RhSi (rhodium silicide) (P213, cubic), Rh-rich by 0.2 at.% by r²SCAN + transition-state theory with r²SCAN vibrations (remark: this method missed its lab check on diffusion in compounds; a lower path may exist) -> Ea of the net-transport (non-tracer) diffusivity of Rh at 300 °C 0.72 eV, base-10 logarithm of the net-transport diffusion coefficient of rhodium, as distinct from its tracer value, in cm²/s at 100 °C -18.6, base-10 logarithm of the net-transport diffusion coefficient of rhodium, as distinct from its tracer value, in cm²/s at 300 °C -14.7, base-10 logarithm of the net-transport diffusion coefficient of rhodium, as distinct from its tracer value, in cm²/s at 400 °C -13.8, frequency factor D0 for net Rh transport (not the tracer value) 5e-09 cm²/s, activation volume for net-transport (non-tracer) diffusion of Rh -0.21 atomic volumes